Simulation summary

HSE06 on r2SCAN geometries run on a-InGaZnO4 (cooling rate 3 K/ps), H atom (neighbours In at 1.75 Å (which has 5 O); nearest O at 2.41 and 2.73 Å) at an O vacancy holding one H (charge -1; as H on metal; the missing O was bonded to 2 In and 1 Ga; nearest metals Ga at 1.5 Å, In at 1.8 Å, In at 2.3 Å, Zn at 3.1 Å and Zn at 3.2 Å) (remark: such values missed their lab check, which had only other elements; a learned potential made the glass; it may ionize in a larger cell; metals trap two of the electrons, and in HSE06 such forms are almost never as stable as charge +1) finished: ²H C_Q = 0.059 MHz, electric-field-gradient (EFG) asymmetry η = 0.06